orthorhombic Mg2GeO4 (magnesium orthogermanate) [Cmc21] was studied in revTPSS, where its reciprocal of the direction-averaged inverse hole effective mass equals 1.723 m_0.

NbW5Mo2 [P42/mmc] was studied in r2SCAN+rVV10, where its mean density of states in a window of roughly ±0.4 eV centred on EF equals 0.422 states/eV per atom.

tetragonal CaCo2Si2 [I4/mmm] was studied in DFT (PBEsol), where its average volume per atom equals 14.5 Å³ per atom.

CoSnO3 [R-3] (-3% uniaxial strain along [0001], other dimensions held) was studied in DFT-LDA, where its mean density of states in a window of roughly ±0.2 eV centred on EF equals 0.886 states/eV per atom, its electron spin polarization in an energy window around EF equals -99.79 % and its maximum spin magnetic moment on a single atom equals 2.536 Bohr magnetons.

monoclinic GaB5N3Sb3 [Cm] was studied in r2SCAN meta-GGA, where its E_f equals -0.03 eV atom⁻¹.

Within DFT (PBEsol), cubic HfSi3C4 [P-43m] (ordering with Imm2 symmetry, 50% of pairs unlike) is found to have a reciprocal of the direction-averaged inverse hole effective mass of 0.766 m_0, a shear modulus (VRH average) of 90.17 GPa, a VRH Young's modulus of 234.5 GPa, a frequency of the highest optical mode at Γ in the computed cell of 843.2 1/cm, a median optical transition energy of 5.055 eV and an E − E(Amm2 ordering) of -0.203 meV/atom.

orthorhombic CeFeGe2 [Cmcm] was studied in optB86b-vdW, where its mean density of states in a window of roughly ±0.2 eV centred on EF equals 1.505 states/eV per atom.

Within PET-OMat-S (machine-learned potential), tetragonal Ta2MnPd9 [I4/mmm] (ordering with I4/mmm symmetry, 56% of pairs unlike) is found to have an E − E(P4/mmm ordering) of -12.86 meV/atom.